Simulation summary

stannite-type Cu2ZnGeS4 by DFT (r2SCAN) -> shear modulus (Hill average) 37.10 GPa, Young's modulus (Hill average) 96.92 GPa, elastic constant C11 113.8 GPa, elastic constant C12 68.95 GPa, elastic constant C13 67.67 GPa
Cd1 Mn1 O6 Ti2 (R-3), R-3 site ordering, fraction of unlike pairs = 100% by SevenNet-l3i5 (machine-learned potential) -> shear modulus (Hill average) 48.50 GPa, Young's modulus (Hill average) 131.3 GPa, highest zone-centre vibration of the computed cell 704.4 cm⁻¹, energy relative to the R3 order 1.994 meV/atom, Poisson's ratio (Hill average) 0.353, longitudinal speed of sound in a polycrystal 6.488 km/s
C1 N1 Ta1 W1 (R3m) by PET-MAD-S 1.6 (machine-learned potential) -> shear modulus (Hill average) 93.58 GPa, Young's modulus (Hill average) 253.3 GPa, elastic constant C11 420.1 GPa, elastic constant C12 227.7 GPa, elastic constant C13 216.5 GPa, elastic constant C33 427.2 GPa
TaSiC2 (P3m1) by SevenNet-0 (machine-learned potential) -> shear modulus (Hill average) 71.40 GPa, Young's modulus (Hill average) 192.3 GPa, elastic constant C11 319.4 GPa, elastic constant C12 150.4 GPa, elastic constant C13 152.5 GPa, elastic constant C33 332.1 GPa
ordered Ga0.5Al0.5P (R3m) by PET-OMAD-S (machine-learned potential) -> shear modulus (Hill average) 39.46 GPa, Young's modulus (Hill average) 100.6 GPa, elastic constant C11 132.9 GPa, elastic constant C12 49.10 GPa, elastic constant C13 36.20 GPa, elastic constant C33 161.2 GPa
cubic SrHfO3 (Pm-3m) by DFT (PBE) -> shear modulus (Hill average) 102.3 GPa, Young's modulus (Hill average) 253.1 GPa, elastic constant C11 330.3 GPa, elastic constant C12 75.97 GPa, elastic constant C44 88.35 GPa [lab value: SrHfO3 (orthorhombic perovskite, Pnma): shear modulus = 87.9 GPa (ceramic, 298 K, 91% dense, ultrasonic pulse-echo); SrHfO3 (perovskite, Pnma): Young's modulus = 220 GPa (polycrystal, 91% dense)]
Ga4 N1 P3 (P-43m) by SevenNet-l3i5 (machine-learned potential) -> shear modulus (Hill average) 31.64 GPa, Young's modulus (Hill average) 84.53 GPa, elastic constant C11 112.6 GPa, elastic constant C12 72.20 GPa, elastic constant C44 42.76 GPa, Poisson's ratio (Hill average) 0.336
Mo1 N2 Ta1 (P-6m2) by PET-OMAD-S (machine-learned potential) -> shear modulus (Hill average) 173.8 GPa, Young's modulus (Hill average) 443.7 GPa, elastic constant C11 543.1 GPa, elastic constant C12 198.4 GPa, elastic constant C13 210.1 GPa, elastic constant C33 674.4 GPa
Co2 O3 Sr1 (Cmmm) by CHGNet 0.3.0 (machine-learned potential) (remark: doubtful: it relaxed to a cell whose proportions differ from the given one's by over 8%) -> shear modulus (Hill average) 13.32 GPa, Young's modulus (Hill average) 37.05 GPa, Poisson's ratio (Hill average) 0.391, longitudinal speed of sound in a polycrystal 3.829 km/s, transverse speed of sound in a polycrystal 1.619 km/s, elastic Debye temperature 227.2 K
C3 Ge2 Pb3 Sn2 (P3m1) by MACE-MPA-0 (machine-learned potential) -> shear modulus (Hill average) 13.37 GPa, Young's modulus (Hill average) 37.39 GPa, elastic constant C11 97.72 GPa, elastic constant C12 51.26 GPa, elastic constant C13 42.75 GPa, elastic constant C33 83.36 GPa
Bi1 K2 Mg2 Sb1 (P4mm) by DFT (PBE) -> shear modulus (Hill average) 13.65 GPa, Young's modulus (Hill average) 33.70 GPa, elastic constant C11 49.69 GPa, elastic constant C12 6.84 GPa, elastic constant C13 11.97 GPa
C1 Li4 Sr1 Te1 (R3m) by PET-MAD-S 1.6 (machine-learned potential) -> shear modulus (Hill average) 20.71 GPa, Young's modulus (Hill average) 51.25 GPa, elastic constant C11 70.37 GPa, elastic constant C12 28.56 GPa, elastic constant C13 4.82 GPa, elastic constant C33 77.06 GPa
Li1 N1 O3 (R-3c) by DFT (LDA) -> shear modulus (Hill average) 36.62 GPa, Young's modulus (Hill average) 90.52 GPa, elastic constant C11 131.4 GPa, elastic constant C12 36.66 GPa, elastic constant C13 24.77 GPa
Hf1 Si4 W2 Zr1 (Pm) by PET-OMat-S (machine-learned potential) -> shear modulus (Hill average) 89.50 GPa, Young's modulus (Hill average) 229.8 GPa, Poisson's ratio (Hill average) 0.284, longitudinal speed of sound in a polycrystal 5.483 km/s, transverse speed of sound in a polycrystal 3.012 km/s, elastic Debye temperature 398.6 K
Li3Zn2Bi2 (C2/m) by PET-MAD-S 1.6 (machine-learned potential) -> shear modulus (Hill average) 13.30 GPa, Young's modulus (Hill average) 35.21 GPa
Ge1 Sc2 Te4 (I-4m2) by SevenNet-0 (machine-learned potential) -> shear modulus (Hill average) 20.18 GPa, Young's modulus (Hill average) 51.69 GPa, elastic constant C11 87.42 GPa, elastic constant C12 21.64 GPa, elastic constant C13 13.08 GPa, elastic constant C33 83.73 GPa
Fe2PtCo (Pmmm) by MACE-MPA-0 (machine-learned potential) -> shear modulus (Hill average) 69.36 GPa, Young's modulus (Hill average) 185.6 GPa
Ba2 Nb1 O6 Zr1 (P4/mmm) by SevenNet-l3i5 (machine-learned potential) -> shear modulus (Hill average) 76.30 GPa, Young's modulus (Hill average) 195.8 GPa, Poisson's ratio (Hill average) 0.283, longitudinal speed of sound in a polycrystal 6.385 km/s, transverse speed of sound in a polycrystal 3.512 km/s, elastic Debye temperature 473.7 K
C2 Hf1 Si1 (Cm) by PET-MAD-S 1.6 (machine-learned potential) -> shear modulus (Hill average) 71.56 GPa, Young's modulus (Hill average) 187.4 GPa, Poisson's ratio (Hill average) 0.309, longitudinal speed of sound in a polycrystal 5.955 km/s, transverse speed of sound in a polycrystal 3.129 km/s, elastic Debye temperature 441.9 K
Cr1 Mn1 O4 (P21/m) by MACE-MPA-0 (machine-learned potential) -> shear modulus (Hill average) 55.51 GPa, Young's modulus (Hill average) 141.2 GPa, Poisson's ratio (Hill average) 0.272, longitudinal speed of sound in a polycrystal 6.307 km/s, transverse speed of sound in a polycrystal 3.530 km/s, elastic Debye temperature 532.2 K
Co1 Fe2 Ni1 (Cmmm) by EAM (force field) -> shear modulus (Hill average) 46.40 GPa, Young's modulus (Hill average) 125.5 GPa, Poisson's ratio (Hill average) 0.352, longitudinal speed of sound in a polycrystal 4.924 km/s, transverse speed of sound in a polycrystal 2.354 km/s, elastic Debye temperature 350.5 K
In5Ga2P4As3 (R3m) by PET-OMat-S (machine-learned potential) -> shear modulus (Hill average) 30.01 GPa, Young's modulus (Hill average) 76.44 GPa, elastic constant C11 99.34 GPa, elastic constant C12 35.42 GPa, elastic constant C13 30.72 GPa, elastic constant C33 114.2 GPa
Al10 Cu1 Pt4 (I4/mmm) by SevenNet-l3i5 (machine-learned potential) -> shear modulus (Hill average) 16.47 GPa, Young's modulus (Hill average) 47.16 GPa, elastic constant C11 141.3 GPa, elastic constant C12 92.24 GPa, elastic constant C13 108.3 GPa, elastic constant C33 132.0 GPa
B1 P1 (P63/mmc) by rev-vdW-DF2 -> shear modulus (Hill average) 48.71 GPa, Young's modulus (Hill average) 119.5 GPa, energy relative to the P-6m2 structure -3.42 meV/atom, Poisson's ratio (Hill average) 0.227 [lab value: B1 P1 (F-43m): shear modulus = 136 GPa, Young's modulus = 324 GPa, Poisson's ratio = 0.19]